Simulation summary

Ca2Rh3Ni (R-3m), point defect Co_{Ni}, substituted fraction x = 1/4
functional: PBEsol+DMFT
largest lasting moment of a d shell in the paramagnet: 0.982 μB
largest instantaneous moment of a d shell: 1.637 μB

MgZr5Zn4 (P4/mmm)
functional: r²SCAN+SOC
density of states within about 0.2 eV of the Fermi level: 0.366 states/eV per atom

AuAg2 (Immm), point defect Cd_{Au}, substituted fraction x = 1/9
functional: r²SCAN
density of states within about 0.4 eV of the Fermi level: 0.288 states/eV per atom

SrCoNi2 (R-3m)
functional: DFT-LDA
volume: 17.0 Å³ per atom

InAl3P2As2 (P-4m2), point defect As_{Al}^{0} (next to 2 As and 2 P), 32-atom host supercell, chemical potentials taken from the elemental phases
functional: r²SCAN
formation energy: 2.84 eV

LiMgInO3 (Imm2), (010) surface, 8.6 Å film
functional: HSEsol
calculated smallest direct gap: 3.700 eV

Sr2Rh4Sn3Sb (P-4m2)
functional: r²SCAN
density of states within about 0.4 eV of the Fermi level: 0.533 states/eV per atom

Mo2SeTe3 (Cm), isolated sheet, 1-layer
functional: HISS
remark: doubtful
ionization energy: 5.60 eV

Ag2GaAl4 (R-3m), (11-20) facet, 6.0 Å thick
functional: GGA-PBEsol
density of states within about 0.2 eV of the Fermi level: 0.318 states/eV per atom

TaNbRu5Co (P4/mmm), point defect V_{Ru}^{0} (next to 4 Nb and 8 Ru), 32-atom host supercell, chemical potentials taken from the elemental phases
functional: r²SCAN+rVV10+SOC
formation energy: 2.48 eV

Ta6TiC7 (R-3m), Mo substituting for Ta (site 3 of 3), 16.7% Mo
functional: r²SCAN
lattice constant a: 3.134 Å
lattice constant c: 53.70 Å
mean distance from the doped site to its 6 nearest neighbours: 2.209 Å
change in volume per atom: -0.983 %

Sr4Rh2Au2CN (I4/mmm)
functional: GGA-PBEsol
longitudinal speed of sound in a polycrystal: 4.036 km/s
transverse speed of sound in a polycrystal: 2.211 km/s
elastic Debye temperature: 263.3 K

VPt4 (I4/m), (110) facet, 4.3 Å thick
functional: GGA-PBEsol
density of states within about 0.2 eV of the Fermi level: 1.597 states/eV per atom

BaCaAu2 (Fm-3m)
functional: HSE
remark: doubtful: it includes the strain energy of another functional's geometry
formation energy: -0.63 eV per atom

Al6AsP5 (Cm)
functional: GGA-PBEsol
mean distance from As to its 4 nearest neighbours: 2.440 Å
mean distance from P to its 4 nearest neighbours: 2.373 Å

HfSnS4 (C2/c), sheet, 1 layer
functional: rVV10
electron effective mass: 0.51 electron masses

Y2C electride (R-3m), (11-20) facet, 5.3 Å thick
functional: SG4
remark: doubtful: it includes the strain energy of another functional's geometry
surface energy: 1.53 J/m²

Bi2Te3-type In2Te3, point defect Na_{In}, substituted fraction x = 1/14
functional: PET-OMat-S (machine-learned potential)
remark: doubtful: it includes the strain energy of another functional's geometry
substitution energy: -0.18 eV

ScZr2Co (Pnma), (100) facet, 12.3 Å thick
functional: r²SCAN
calculated band gap: 0.00 eV

MnCo5Ga2 (I4/mmm)
functional: GAM
density of states within about 0.2 eV of the Fermi level: 0.681 states/eV per atom
spin polarisation near the Fermi level: -38.10 %
largest spin moment on one atom: 3.285 μB

Co2Al5 (P63/mmc), point defect Pb_{Al} (next to 6 Al and 6 Co), substituted fraction x = 1/20
functional: r²SCAN
density of states within about 0.4 eV of the Fermi level: 0.290 states/eV per atom

Co5NiCu4 (P3m1)
functional: GGA-PBEsol
density of states within about 0.4 eV of the Fermi level: 0.937 states/eV per atom
spin polarisation near the Fermi level: -56.59 %
largest spin moment on one atom: 1.607 μB

InGa4P2Sb3 (R3m), (11-20) facet, 8.4 Å thick
functional: DFT-LDA
ionization energy: 4.95 eV

K2TcF6 (P-3), point defect Na_{K}, substituted fraction x = 1/6
functional: MACE-MPA-0 (machine-learned potential)
substitution energy: 0.59 eV

TaNbVN3 (P3m1), point defect C_{N} (next to 3 Nb and 3 Ta), dopant: C, 16.7%
functional: revTPSS
reflectance at 589 nm: 47.84 %
refractive index at 589 nm: 4.490
extinction coefficient at 589 nm: 2.071
refractive index at 193 nm: 2.387
extinction coefficient at 193 nm: 2.496

chalcopyrite ZnGeAs2, point defect Nb_{Ge}, substituted fraction x = 1/10
functional: r²SCAN0
calculated widest gap near the Fermi level: 2.015 eV
calculated gap between filled and empty levels: 2.015 eV
net spin moment of the cell: 1 μB
largest spin moment on one atom: 0.717 μB
experiment: undoped ZnGeAs2 (chalcopyrite, I-42d): band gap 1.15 eV (at Γ)

W2SnS4Se2, point defect Cl_{Se} (next to 1 Sn and 2 W) in a sheet, dopant: Cl, 16.7%
functional: DFT-LDA
remark: doubtful
work function: 5.24 eV

MgCdHgS3, slab cut parallel to the (010) plane, ~8 Å thick ({100} of the parent tetragonal lattice), outermost S replaced by Se
functional: HISS
ionization energy: 6.37 eV

Cu2GeTe3 (Cm), point defect Sn_{Ge}, substituted fraction x = 1/5
functional: HSE
remark: doubtful: it includes the strain energy of another functional's geometry
substitution energy: -0.32 eV

TiSiC2 (P-4m2)
functional: SOGGA
bulk modulus: 192 GPa

Rb2MgZn2Se4 (C2/m), (010) facet, 4.0 Å thick
functional: GGA-PBEsol
ionization energy: 4.84 eV

Ca3Pd2Au7 (C2/m), (100) surface, 9.0 Å film
functional: r²SCAN
mean distance to the nearest neighbour: 2.803 Å
distance between the film's outermost nuclei: 7.391 Å
shortest distance between two atoms: 2.628 Å